Calculated properties

At the r2SCAN + Kubo-Greenwood on PBEsol geometries level, a random distribution of Mo on the Al sublattice of Al (Fm-3m) (mean over directions with stationary atoms, 5.8 defects for every 100 sites of the host lattice) shows a ρ0 of 47.3 μΩ cm and a concentration-normalised residual resistivity of the defects of 8.2 μΩ cm per % of sites.
According to LDA + Kubo-Greenwood on PBEsol geometries, a random distribution of Ta on the Al sublattice of intermetallic NiAl (Pm-3m) (2.8 defects per 100 total sites or 6% of Al sites, initial moments parallel, no phonons, isotropic average, spin-up and spin-down conductivities summed) has a ρ0 of 31.4 μΩ cm and a concentration-normalised residual resistivity of the defects of 11 μΩ cm per % of sites.
At the r2SCAN + Kubo-Greenwood on PBEsol geometries level, a random distribution of Ta on the W sublattice of W (Im-3m) (mean over directions with stationary atoms, 25.0 defects for every 100 sites of the host lattice) (remark: the extrapolation to zero broadening is over 20% unsure; spin-orbit coupling, which is left out, would probably raise it) shows a ρ0 of 6.4 μΩ cm and a concentration-normalised residual resistivity of the defects of 0.26 μΩ cm per % of sites.
According to PBEsol + Kubo-Greenwood, a random distribution of Co on the Si sublattice of Co2Si (cobalt silicide) (Pnma) (12.0 defects per 100 total sites or 36% of Si sites, initial moments parallel, no phonons, isotropic average, spin-up and spin-down conductivities summed) (remark: may be somewhat high, as the method gives the perfect crystal a resistivity too; spin mixing could raise it; unreliable and perhaps mostly an artifact, as the method gives even the perfect crystal a sizable resistivity; the host has few or slow carriers, so it may be off severalfold; functionals differ widely on it; any ferromagnetism of this host is weak, and may not be real) has a ρ0 of 79.8 μΩ cm and a concentration-normalised residual resistivity of the defects of 6.7 μΩ cm per % of sites.
According to LDA + Kubo-Greenwood on PBEsol geometries, a random distribution of Cu on the Co sublattice of CoSi2 (cobalt silicide) (Fm-3m) (c = 12.1/100 per lattice site, or 36% relative to Co sites only, static ions, directional average) has a ρ0 of 25.0 μΩ cm and a concentration-normalised residual resistivity of the defects of 2.1 μΩ cm per % of sites.